BEEF-vdW gives Ti3TaCo4 [R-3m] (remark: doubtful: a missing or small moment may come from starting with too little spin, or none) an electronic DOS in a window of about ±0.2 eV centered on the Fermi energy of 1.123 states/eV per atom.
PBEsol gives Bi2SSe2 [C2/m, No. 12] (remark: doubtful) a CBM effective mass of 0.15 m0.
SevenNet-0 (machine-learned potential) predicts that Zr4C3O [R-3m] (remark: without LO-TO splitting) has a highest phonon wavenumber at q = 0 (without LO–TO splitting) of 615 cm⁻¹.
HSEsol+SOC gives C4H4BI3N2 [P-1, No. 2] a calculated lowest direct band-gap energy E_dir of 2.413 eV.
r2SCAN predicts that Pb4AuP2 [C2/m, No. 12] has a formation energy of 0.05 eV per atom.
r2SCAN gives BiTlF6 [R-3] a cell volume per atom of 17.0 Å^3/atom.
r2SCAN gives Zn3Cu2Ni3 [Immm, No. 71] (-1.5% biaxial strain in the (001) plane) an a-axis length of 2.731 Å, a lattice parameter b of 4.018 Å, a unit-cell parameter c of 16.59 Å, a crystallographic density D_x of 9.109 g cm⁻³, an average nearest-neighbour interatomic distance of 2.430 Å and a shortest Ni–neighbor distance in the first coordination shell of 2.429 Å.
r2SCAN+rVV10 gives ReTa4Te10 [Cm, No. 8] an electronic DOS in a window of about ±0.4 eV centered on the Fermi energy of 0.464 states/eV per atom.
r2SCAN predicts that Na4Co3IrTe8 [R-3m] (on the lattice of Ag4Co3IrTe8) has an average nearest-neighbour interatomic distance of 2.587 Å and a Na-site bond length averaged over the 2 nearest neighbours of 2.727 Å.
PET-OMat-S (machine-learned potential) predicts that Ag2Al2STe3 [P1] (P1 order with 50% unlike pairs) has a cell volume per atom of 28.7 Å^3/atom.
HSEsol predicts that CdCs2F4 [I4/mmm, No. 139] has a calculated electronic band gap of 6.03 eV.
PBEsol predicts that SnZn2As3 [Cm, No. 8] (remark: doubtful: it relaxed to a cell whose proportions differ from the given one's by over 8%) has a formation energy of -0.08 eV per atom.
rMS-RPBEl predicts that Zn3Pb3S2Se4 [Cm, No. 8] (remark: doubtful: it includes the strain energy of another functional's geometry) has a formation energy of -0.43 eV per atom.
HSE06 gives Tl2PtF6 [P-3m1, No. 164] (+3% uniaxial strain along [1-100], other dimensions held) a calculated electronic band gap of 3.94 eV.
PBEsol gives hexagonal Hg2NBr a CBM effective mass of 0.29 m0.
SevenNet-l3i5 (machine-learned potential) gives GaCr2VB4 [Pmmm, No. 47] a cell volume per atom of 9.1 Å^3/atom.